Computed values

Within r2SCAN meta-GGA, hafnium titanium oxide (HfTi3O8) (#8) (under biaxial strain of -1% in the (001) plane) is found to have a first-shell O bond distance (max.) of 2.145 angstrom and a strain component in the direction normal to (001) of 0.994 %.
TiPbGeO5 (#15) was studied in r2SCAN meta-GGA, where its first-shell O bond distance (max.) equals 2.002 angstrom.
Bi3NbO7 (C2221) (+2.4% biaxial strain in the (010) plane) was studied in r2SCAN meta-GGA, where its first-shell O bond distance (max.) equals 2.493 angstrom and its strain component in the direction normal to (010) equals -2.086 %.
TlK2PO4 (#44) (under biaxial strain of -0.75% in the (001) plane) was studied in HSE06 hybrid DFT, where its first-shell O bond distance (max.) equals 1.551 angstrom and its strain component in the direction normal to (001) equals 0.457 %.